Calculated properties

Q: What does PBEsol give for substitutional Ir on the Mo site at the 1/2⟨111⟩ edge dislocation in molybdenum (space group Im-3m) (1/2⟨111⟩(110) slip system, dislocation line along ⟨112⟩, one defect every 7.7 Å along the dislocation)?
A: The shortest bond length of Ir at the dislocation core is 2.5 Å, the net charge of Ir at the dislocation core from Löwdin population analysis is 0.25 e, the distance from the dislocation core center to the most stable site is 0.7 Å and the ΔV/V (Voronoi) of its most favorable site in the clean core is -3.3 %.

Task: estimate the r2SCAN result for an excess Ir atom in non-crystalline Al2O3 (charge 0 e, most stable site in each amorphous cell, cell-averaged) (remark: this method missed its lab check; a learned potential made the glass).
Answer: dNN of Ir 2.01 Å

Task: estimate the r2SCAN result for an excess Ir atom in non-crystalline HfSiO4 (charge +2 e, most stable site in each amorphous cell, cell-averaged) (remark: this method missed its lab check; a learned potential made the glass).
Answer: dNN of Ir 2.03 Å

Task: estimate the r2SCAN result for an excess Ir atom in non-crystalline HfO2 (charge +1 e, most stable site in each amorphous cell, cell-averaged) (remark: this method missed its lab check; a learned potential made the glass).
Answer: dNN of Ir 2.02 Å

Task: estimate the r2SCAN result for an extra Ir atom in hydrogenated amorphous silicon carbonitride (SiCN:H) with 39% H (charge -1, mean over cells' lowest sites) (remark: this method missed its lab check; the glass is a bond-switching model).
Answer: dNN of Ir 1.58 Å

Q: What does PBEsol give for substitutional Ir on the Cu site at the 1/2⟨110⟩ edge dislocation in copper (space group Fm-3m) (1/2⟨110⟩(111) slip system, dislocation line along ⟨112⟩, one defect every 8.7 Å along the dislocation)?
A: The dNN(Ir) in the bulk is 2.55 Å and the Löwdin charge of Ir in the bulk is -0.47 e.

Task: estimate the r2SCAN result for an extra Ir atom in organosilicate glass (SiCOH) with two methyl groups to three Si (charge +1, mean over cells' lowest sites) (remark: this method missed its lab check; the glass is a bond-switching model).
Answer: dNN of Ir 1.55 Å

Q: What does r2SCAN give for an extra Ir atom in hydrogenated amorphous silicon nitride (SiN:H) with 20% H (charge 0, mean over cells' lowest sites) (remark: this method missed its lab check; the glass is a bond-switching model)?
A: The dNN of Ir is 1.59 Å.